First-principles data

Crystal  Symmetry  Case  Theory  Remark  Result  expt.
(100)-oriented ordered GaP$_{0.5}$As$_{0.5}$ surface  Pca2$_1$  10.2-Å-thick slab  HSE06  -  calculated smallest direct gap 1.534 eV  GaP0.5As0.5 (alloy, F-43m): smallest direct gap = 2.04 eV (polycrystal, 1e+17 carriers per cm³, 300 K, electroreflectance)
WTaS$_2$Te$_2$  P-6m2  phosphorus incorporated on the tellurium sublattice, 1 of 8 replaced  HSE06+D3(BJ)  -  density of states within about 0.4 eV of the Fermi level 0.360 states/eV per atom  -
Cu$_3$NiCo$_4$  R-3m  neutral copper vacancy, relative to the pure elements, supercell of 32 atoms  r2SCAN  -  formation energy 1.20 eV  -
AlAgSe$_2$O$_8$  C2/m  -  MACE-MPA-0 (machine-learned potential)  -  volume 14.6 Å³ per atom  -
Si3CGe2  C2221  neutral C-on-Si antisite (next to 1 C), 24-atom cell, from the pure elements  HSE06  doubtful: it includes the strain energy of another functional's geometry  formation energy 2.73 eV  -
In$_4$ZnCa$_5$  -  film, in (110) orientation,, approx. thickness 8 Å, Tl instead of the outermost In  HSE06  -  work function 3.39 eV  -
BiInTi$_4$N$_2$  P-6m2  phosphorus incorporated on the nitrogen sublattice, 1 of 8 replaced  r2SCAN  -  substitution energy 1.85 eV  -
ScPd7As2  I4/mmm  (100) surface, 6.0 Å film  r2SCAN  -  density of states within about 0.2 eV of the Fermi level 0.469 states/eV per atom  -
La$_3$SeS$_2$  P-3m1  neutral sulfur vacancy, 24-atom host supercell  r2SCAN  -  density of states within about 0.4 eV of the Fermi level 0.582 states/eV per atom  -
(11-20)-oriented HoKS$_2$ surface  R-3m  8.0-Å-thick slab  HSE06  not the ground state  electron affinity 1.83 eV  -
Ag$_2$Pd$_5$La  I4/mmm  -  r2SCAN  -  density of states within about 0.2 eV of the Fermi level 0.228 states/eV per atom  -
LuNaO$_2$  I4$_1$/amd  -  B1WC  -  calculated band gap 5.27 eV  -
PbO  P6$_3$mc  -  r2SCAN+rVV10  -  mean electron effective mass 0.53 electron masses  -
(100)-oriented In$_2$La$_4$O surface  I4/mmm  4.9-Å-thick slab  r2SCAN  -  surface energy 0.82 J/m²  -
ordered LiTe$_{0.5}$S$_{1.5}$  P2$_1$/c  -  MACE-MPA-0 (machine-learned potential)  -  volume 21.2 Å³ per atom  -
(11-20)-oriented RhLa$_2$As$_2$ surface  P6$_3$/mmc  8.5-Å-thick slab  r2SCAN  -  mean distance to the nearest neighbour 2.757 Å; distance between the film's outermost nuclei 6.758 Å; shortest distance between two atoms 2.405 Å  -